Computed values

According to HSE, CuInSiTe4 (space group I-4) has a K0 of 28 GPa.
At the MACE-MPA-0 (machine-learned potential) level, NaTbO2 (space group R-3m) shows a K0 of 81 GPa.
According to Stillinger-Weber (force field), ZnHg2S2Se (space group Cmc2_1) has a K0 of 69 GPa.
According to GGA-PBEsol, YMnRh2 (space group P4/mmm) has a K0 of 146 GPa.